First-principles data

crystal; symmetry; system; method; remark; result
ordered Hf0.5Zr0.5O2; Pc, No. 7; Y–Ta defect pair (Y_Zr–Ta_Hf), polar orthorhombic phase, Hf and Zr in alternate (001) planes, charge -1, spin 1/2, about C1 symmetry, nucleus: O with 1 Ta at 2.14 Å, 2 Zr at 2.14 to 2.28 Å and 1 Hf at 2.22 Å, 2.14 Å from the atom with the most spin; PBEsol on HSE06 geometries; -; "isotropic hyperfine parameter a for ¹⁷O 1.62 MHz; electron–nuclear dipolar coupling constant T for ¹⁷O (A∥ = A_iso + 2T) -2.91 MHz; ¹⁷O quadrupole coupling constant 0.98 MHz; local spin population from Voronoi analysis 0.036 electrons"
cubic Y2O3; Ia-3; Si on Y's site next to Si on Y's site, charge +1, spin 1/2, on the Y site with 6 O at a mean 2.28 Å and the Y site with 6 O at a mean 2.28 Å, about C1 symmetry, nucleus: O with 4 Y at 2.20 to 2.33 Å, 3.99 Å from the atom with the most spin; HSE; this charge is never the stable one; "isotropic hyperfine parameter a for ¹⁷O -13.6 MHz; electron–nuclear dipolar coupling constant T for ¹⁷O (A∥ = A_iso + 2T) -2.50 MHz; ¹⁷O quadrupole coupling constant -0.72 MHz; EFG asymmetry parameter η 0.43; local spin population from Voronoi analysis 0.056 electrons; spin-up minus spin-down s occupation in the atom's PAW sphere 0.002 electrons"
monoclinic Ga2O3; -; Li–Hf defect pair (Li_Ga–Hf_Ga), charge +1, spin 1, on the Ga site with 4 O at a mean 1.84 Å and the Ga site with 6 O at a mean 2.00 Å, about C1 symmetry, nucleus: O with 2 Ga at 1.89 to 2.01 Å and 1 Li at 1.93 Å, 2.99 Å from the atom with the most spin; DD-PBE0 on HSE06 geometries; -; "isotropic hyperfine parameter a for ¹⁷O -30.1 MHz; electron–nuclear dipolar coupling constant T for ¹⁷O (A∥ = A_iso + 2T) -64.4 MHz; ¹⁷O quadrupole coupling constant -12.9 MHz; local spin population from Voronoi analysis 0.848 electrons"
tetragonal TiSrO3; I4/mcm, No. 140; Os atom occupying a Ti lattice site, charge +1, spin 3/2, about C1 symmetry, nucleus: O with 1 Os at 1.95 Å, 1 Ti at 2.00 Å and 2 Sr at 2.69 to 2.78 Å, 1.95 Å from the atom with the most spin; HSE; some of the distortion may be the host's own; "isotropic hyperfine parameter a for ¹⁷O -1.98 MHz; electron–nuclear dipolar coupling constant T for ¹⁷O (A∥ = A_iso + 2T) 3.65 MHz; ¹⁷O quadrupole coupling constant -4.04 MHz; EFG asymmetry parameter η 0.02; local spin population from Voronoi analysis 0.137 electrons; spin-up minus spin-down s occupation in the atom's PAW sphere 0.001 electrons"
alpha-quartz SiO2; P3_221, No. 154; Sn–Mg defect pair (Sn_Si–Mg_Si), charge -1, spin 1/2, about C1 symmetry, nucleus: O with 1 Sn at 1.93 Å and 1 Mg at 2.01 Å, with the most spin; PBEsol on HSE06 geometries; HSE06, which gave the structure, may spread the hole too far; "isotropic hyperfine parameter a for ¹⁷O -33.6 MHz; electron–nuclear dipolar coupling constant T for ¹⁷O (A∥ = A_iso + 2T) -80.0 MHz; ¹⁷O quadrupole coupling constant 8.88 MHz; local spin population from Voronoi analysis 0.543 electrons"
α-Al2O3; -; Au atom occupying an Al lattice site, charge -1, spin 1/2, about C1 symmetry, nucleus: O with 3 Al at 1.81 to 1.93 Å and 1 Au at 2.05 Å, 2.05 Å from the atom with the most spin; PBEsol on HSE06 geometries; -; "isotropic hyperfine parameter a for ¹⁷O -34.5 MHz; electron–nuclear dipolar coupling constant T for ¹⁷O (A∥ = A_iso + 2T) -19.2 MHz; local spin population from Voronoi analysis 0.113 electrons"
baddeleyite (ZrO2); -; Ti atom occupying a Zr lattice site, charge -1, spin 1/2, about C1 symmetry, nucleus: O with 2 Zr at 2.04 to 2.06 Å and 1 Ti at 2.06 Å, 2.06 Å from the atom with the most spin; PBEsol on HSE06 geometries; -; "isotropic hyperfine parameter a for ¹⁷O 2.42 MHz; electron–nuclear dipolar coupling constant T for ¹⁷O (A∥ = A_iso + 2T) -1.02 MHz; ¹⁷O quadrupole coupling constant -0.69 MHz; local spin population from Voronoi analysis 0.000 electrons"
ZnGaInO4; P2/m, No. 10; Co atom occupying a Ga lattice site, Ga and Zn ordered in rows, charge -1, spin 3/2, about Cs symmetry, nucleus: O with 2 Zn at 1.94 Å, 1 Co at 2.00 Å and 1 Ga at 2.01 Å, 2.0 Å from the atom with the most spin; DD-PBE0 on HSE06 geometries; -; "isotropic hyperfine parameter a for ¹⁷O -12.8 MHz; electron–nuclear dipolar coupling constant T for ¹⁷O (A∥ = A_iso + 2T) -2.44 MHz; ¹⁷O quadrupole coupling constant 0.73 MHz; local spin population from Voronoi analysis 0.054 electrons"
m-HfO2; -; vacancy–W defect pair (V_O–W_Hf), charge -1, spin 3/2, on the O site with 3 Hf at a mean 2.08 Å, about C1 symmetry, nucleus: O with 1 W at 2.02 Å and 2 Hf at 2.02 to 2.09 Å, 2.02 Å from the atom with the most spin; r²SCAN on HSE06 geometries; in a test radical the isotropic part was over 25% off the all-electron value; "isotropic hyperfine parameter a for ¹⁷O -2.72 MHz; electron–nuclear dipolar coupling constant T for ¹⁷O (A∥ = A_iso + 2T) 1.80 MHz"
rutile TiO2; P4_2/mnm, No. 136; H–Al defect pair (H_i–Al_Ti), charge +1, spin 1/2, about C1 symmetry, nucleus: O with 3 Ti at 1.95 to 2.00 Å, 2.77 Å from the atom with the most spin; HSE; -; "isotropic hyperfine parameter a for ¹⁷O -5.53 MHz; electron–nuclear dipolar coupling constant T for ¹⁷O (A∥ = A_iso + 2T) -4.14 MHz; ¹⁷O quadrupole coupling constant 1.91 MHz; EFG asymmetry parameter η 0.65; local spin population from Voronoi analysis 0.022 electrons; spin-up minus spin-down s occupation in the atom's PAW sphere 0.001 electrons"
zircon-type HfSiO4; -; Ti–P defect pair (Ti_Hf–P_Si), charge -2, spin 1/2, about C1 symmetry, nucleus: O with 1 P at 1.57 Å, 1 Hf at 2.10 Å and 1 Ti at 2.55 Å, 2.55 Å from the atom with the most spin; r²SCAN on HSE06 geometries; in a test radical the isotropic part was over 25% off the all-electron value; "isotropic hyperfine parameter a for ¹⁷O -7.14 MHz; electron–nuclear dipolar coupling constant T for ¹⁷O (A∥ = A_iso + 2T) -0.78 MHz"
tetragonal GeO2; -; Hg atom occupying a Ge lattice site, charge -1, spin 1/2, about D2h symmetry, nucleus: O with 2 Ge at 1.78 Å and 1 Hg at 2.15 Å, 2.15 Å from the atom with the most spin, mean of 2 alike; r²SCAN on HSE06 geometries; in a test radical the isotropic part was over 25% off the all-electron value; "isotropic hyperfine parameter a for ¹⁷O 13.4 MHz; electron–nuclear dipolar coupling constant T for ¹⁷O (A∥ = A_iso + 2T) 0.35 MHz"